Simulation summary

We ran DFT-r2SCAN on CaAl2Ge2 (space group P-3m1, #164) and found that its partial DOS of Ca 3d states at EF per eV and Ca atom is 0.046, its partial DOS of Al 3p states at EF per eV and Al atom is 0.022, its partial DOS of Ge 4s states at EF per eV and Ge atom is 0.007 and its partial DOS of Ge 4p states at EF per eV and Ge atom is 0.054. We ran DFT-r2SCAN on CaY2InN (space group P4/mmm, #123) and found that its partial DOS of Ca 3d states at EF per eV and Ca atom is 0.057, its partial DOS of Y 4d states at EF per eV and Y atom is 0.14, its partial DOS of In 5s states at EF per eV and In atom is 0.002, its partial DOS of In 5p states at EF per eV and In atom is 0.052 and its partial DOS of N 2p states at EF per eV and N atom is 0.004. We ran DFT-r2SCAN on Ba3Rh4Ge4 (space group I-43m, #217) and found that its partial DOS of Ba 5d states at EF per eV and Ba atom is 0.36, its partial DOS of Rh 4d states at EF per eV and Rh atom is 0.49, its partial DOS of Ge 4s states at EF per eV and Ge atom is 0.049 and its partial DOS of Ge 4p states at EF per eV and Ge atom is 0.39. We ran DFT-r2SCAN on Ti4NbIn5 (space group P4/mmm, #123) and found that its partial DOS of Ti 3d states at EF per eV and Ti atom is 0.97, its partial DOS of Nb 4d states at EF per eV and Nb atom is 0.50, its partial DOS of In 5s states at EF per eV and In atom is 0.007 and its partial DOS of In 5p states at EF per eV and In atom is 0.11. We ran DFT-r2SCAN on IrPd3Ga4 (space group R3) and found that its partial DOS of Ir 5d states at EF per eV and Ir atom is 0.62, its partial DOS of Pd 4d states at EF per eV and Pd atom is 0.23, its partial DOS of Ga 4s states at EF per eV and Ga atom is 0.084 and its partial DOS of Ga 4p states at EF per eV and Ga atom is 0.31. When Cu8Zn2Al (space group Immm, #71) is calculated with DFT-r2SCAN, the partial DOS of Cu 3d states at EF per eV and Cu atom is 0.10, the partial DOS of Zn 3d states at EF per eV and Zn atom is 0.008 and the partial DOS of Al 3p states at EF per eV and Al atom is 0.53. When LaMg4Al2 (space group Cmmm, #65) is calculated with DFT-r2SCAN, the partial DOS of La 5d states at EF per eV and La atom is 0.91, the partial DOS of La 4f states at EF per eV and La atom is 0.097 and the partial DOS of Al 3p states at EF per eV and Al atom is 0.47. When Rb2SnBi (space group Pbcm, #57) is calculated with r2SCAN+rVV10, the partial DOS of Sn 5s states at EF per eV and Sn atom is 0.046, the partial DOS of Sn 5p states at EF per eV and Sn atom is 0.42, the partial DOS of Bi 6s states at EF per eV and Bi atom is 0.007 and the partial DOS of Bi 6p states at EF per eV and Bi atom is 0.15. When FrPd2Cl8 (space group P2/m, #10) is calculated with r2SCAN+rVV10, the partial DOS of Pd 4d states at EF per eV and Pd atom is 0.18 and the partial DOS of Cl 3p states at EF per eV and Cl atom is 0.090. When WMoTeSe2S (space group P3m1, #156) is calculated with r2SCAN+rVV10, the partial DOS of W 5d states at EF per eV and W atom is 0.039, the partial DOS of Mo 4d states at EF per eV and Mo atom is 0.094, the partial DOS of Te 5s states at EF per eV and Te atom is 0.00, the partial DOS of Te 5p states at EF per eV and Te atom is 0.21, the partial DOS of Se 4p states at EF per eV and Se atom is 0.00 and the partial DOS of S 3p states at EF per eV and S atom is 0.011. When Tl2SnTe5 (space group I4/mcm, #140) is calculated with r2SCAN+rVV10, the partial DOS of Tl 6s states at EF per eV and Tl atom is 0.006, the partial DOS of Tl 6p states at EF per eV and Tl atom is 0.005, the partial DOS of Sn 5s states at EF per eV and Sn atom is 0.012, the partial DOS of Sn 5p states at EF per eV and Sn atom is 0.001, the partial DOS of Te 5s states at EF per eV and Te atom is 0.001 and the partial DOS of Te 5p states at EF per eV and Te atom is 0.026. We ran DFT-r2SCAN on ScAu2Zn2Ga (space group P-3m1, #164) and found that its partial DOS of Sc 3d states at EF per eV and Sc atom is 0.89, its partial DOS of Au 5d states at EF per eV and Au atom is 0.069, its partial DOS of Zn 3d states at EF per eV and Zn atom is 0.007, its partial DOS of Ga 4s states at EF per eV and Ga atom is 0.054 and its partial DOS of Ga 4p states at EF per eV and Ga atom is 0.28. When V8GaC4 (space group C2/m) is calculated with DFT-r2SCAN, the partial DOS of V 3d states at EF per eV and V atom is 1.04, the partial DOS of Ga 4s states at EF per eV and Ga atom is 0.009, the partial DOS of Ga 4p states at EF per eV and Ga atom is 0.12 and the partial DOS of C 2p states at EF per eV and C atom is 0.053. When La2CoPtN (space group P4/mmm, #123) is calculated with DFT-r2SCAN, the partial DOS of La 5d states at EF per eV and La atom is 0.31, the partial DOS of La 4f states at EF per eV and La atom is 0.047, the partial DOS of Co 3d states at EF per eV and Co atom is 0.45, the partial DOS of Pt 5d states at EF per eV and Pt atom is 0.11 and the partial DOS of N 2p states at EF per eV and N atom is 0.043. When Ca2InSn (space group P4/mmm, #123) is calculated with DFT-r2SCAN, the partial DOS of Ca 3d states at EF per eV and Ca atom is 0.22, the partial DOS of In 5s states at EF per eV and In atom is 0.076, the partial DOS of In 5p states at EF per eV and In atom is 0.42, the partial DOS of Sn 5s states at EF per eV and Sn atom is 0.033 and the partial DOS of Sn 5p states at EF per eV and Sn atom is 0.22. When Zr6RhP2 (space group P-62m, #189) is calculated with DFT-r2SCAN, the partial DOS of Zr 4d states at EF per eV and Zr atom is 1.11, the partial DOS of Rh 4d states at EF per eV and Rh atom is 0.37 and the partial DOS of P 3p states at EF per eV and P atom is 0.094. When Sc8CAs3S3 (space group R-3m, #166) is calculated with DFT-r2SCAN, the partial DOS of Sc 3d states at EF per eV and Sc atom is 0.87, the partial DOS of C 2p states at EF per eV and C atom is 0.031, the partial DOS of As 4s states at EF per eV and As atom is 0.004, the partial DOS of As 4p states at EF per eV and As atom is 0.093 and the partial DOS of S 3p states at EF per eV and S atom is 0.060. When Ti6Co2Pt (space group Immm, #71) is calculated with DFT-r2SCAN, the partial DOS of Ti 3d states at EF per eV and Ti atom is 0.99, the partial DOS of Co 3d states at EF per eV and Co atom is 0.39 and the partial DOS of Pt 5d states at EF per eV and Pt atom is 0.13. When La2MgIr3As4 (space group P-4m2) is calculated with DFT-r2SCAN, the partial DOS of La 5d states at EF per eV and La atom is 0.32, the partial DOS of La 4f states at EF per eV and La atom is 0.085, the partial DOS of Ir 5d states at EF per eV and Ir atom is 0.43, the partial DOS of As 4s states at EF per eV and As atom is 0.043 and the partial DOS of As 4p states at EF per eV and As atom is 0.21. When ThMn4Al8 (space group I4/mmm, #139) is calculated with DFT-r2SCAN, the partial DOS of Th 6d states at EF per eV and Th atom is 0.45, the partial DOS of Th 5f states at EF per eV and Th atom is 0.28, the partial DOS of Mn 3d states at EF per eV and Mn atom is 0.68 and the partial DOS of Al 3p states at EF per eV and Al atom is 0.18. When V2Ru3Ga (space group P4/mmm, #123) is calculated with DFT-r2SCAN, the partial DOS of V 3d states at EF per eV and V atom is 1.21, the partial DOS of Ru 4d states at EF per eV and Ru atom is 0.42, the partial DOS of Ga 4s states at EF per eV and Ga atom is 0.021 and the partial DOS of Ga 4p states at EF per eV and Ga atom is 0.048. We ran DFT-r2SCAN on Mg4Ag3Ga4 (space group C2/m, #12) and found that its partial DOS of Ag 4d states at EF per eV and Ag atom is 0.049, its partial DOS of Ga 4s states at EF per eV and Ga atom is 0.073 and its partial DOS of Ga 4p states at EF per eV and Ga atom is 0.42. We ran DFT-r2SCAN on AgAl6 (space group R-3m, #166) and found that its partial DOS of Ag 4d states at EF per eV and Ag atom is 0.047 and its partial DOS of Al 3p states at EF per eV and Al atom is 0.23. When BaZnGe (space group P-6m2, #187) is calculated with DFT-r2SCAN, the partial DOS of Ba 5d states at EF per eV and Ba atom is 0.37, the partial DOS of Zn 3d states at EF per eV and Zn atom is 0.002, the partial DOS of Ge 4s states at EF per eV and Ge atom is 0.007 and the partial DOS of Ge 4p states at EF per eV and Ge atom is 0.15. When BaZn3Sn3 (space group R-3m, #166) is calculated with DFT-r2SCAN, the partial DOS of Ba 5d states at EF per eV and Ba atom is 0.27, the partial DOS of Zn 3d states at EF per eV and Zn atom is 0.008, the partial DOS of Sn 5s states at EF per eV and Sn atom is 0.061 and the partial DOS of Sn 5p states at EF per eV and Sn atom is 0.55. When RhIrPt2 (space group P4mm, #99) is calculated with DFT-r2SCAN, the partial DOS of Rh 4d states at EF per eV and Rh atom is 1.43, the partial DOS of Ir 5d states at EF per eV and Ir atom is 1.27 and the partial DOS of Pt 5d states at EF per eV and Pt atom is 0.89. We ran DFT-r2SCAN on Ta4Fe7Si6 (space group Im-3m, #229) and found that its partial DOS of Ta 5d states at EF per eV and Ta atom is 0.26, its partial DOS of Fe 3d states at EF per eV and Fe atom is 0.42 and its partial DOS of Si 3p states at EF per eV and Si atom is 0.071. We ran DFT-r2SCAN on ScCo2Ga3 (space group Cmcm, #63) and found that its partial DOS of Sc 3d states at EF per eV and Sc atom is 0.44, its partial DOS of Co 3d states at EF per eV and Co atom is 0.83, its partial DOS of Ga 4s states at EF per eV and Ga atom is 0.024 and its partial DOS of Ga 4p states at EF per eV and Ga atom is 0.19. We ran DFT-r2SCAN on Ni2ZnSi (space group Fm-3m, #225) and found that its partial DOS of Ni 3d states at EF per eV and Ni atom is 0.47, its partial DOS of Zn 3d states at EF per eV and Zn atom is 0.013 and its partial DOS of Si 3p states at EF per eV and Si atom is 0.36. When LaPtGa2Al (space group Imm2, #44) is calculated with DFT-r2SCAN, the partial DOS of La 5d states at EF per eV and La atom is 0.75, the partial DOS of La 4f states at EF per eV and La atom is 0.10, the partial DOS of Pt 5d states at EF per eV and Pt atom is 0.21, the partial DOS of Ga 4s states at EF per eV and Ga atom is 0.034, the partial DOS of Ga 4p states at EF per eV and Ga atom is 0.30 and the partial DOS of Al 3p states at EF per eV and Al atom is 0.37. When Nb2CoB2 (space group Cmmm, #65) is calculated with DFT-r2SCAN, the partial DOS of Nb 4d states at EF per eV and Nb atom is 0.52, the partial DOS of Co 3d states at EF per eV and Co atom is 0.32 and the partial DOS of B 2p states at EF per eV and B atom is 0.057. We ran DFT-r2SCAN on Y6IrGe2 (space group P-62m) and found that its partial DOS of Y 4d states at EF per eV and Y atom is 0.68, its partial DOS of Ir 5d states at EF per eV and Ir atom is 0.26, its partial DOS of Ge 4s states at EF per eV and Ge atom is 0.016 and its partial DOS of Ge 4p states at EF per eV and Ge atom is 0.16.